Computed values

alumina, (0001)-oriented film, ~9 Å thick, outermost Al replaced by In; HSE06 hybrid DFT; computed energy band gap 3.45 eV
Bi2Sb2SeS3Te2 [Pm]; HSE06@PBE; computed energy band gap 1.18 eV